First-principles data

| crystal | space group | functional | remark | result |
|---|---|---|---|---|
| Sb6C5O5 | Cm | LDA | - | electron band mass 0.46 m₀ |
| trigonal LaLuO3 | P3m1, trigonal | PBE | doubtful: it includes the strain energy of another functional's geometry | ΔH_f -3.35 eV atom⁻¹ |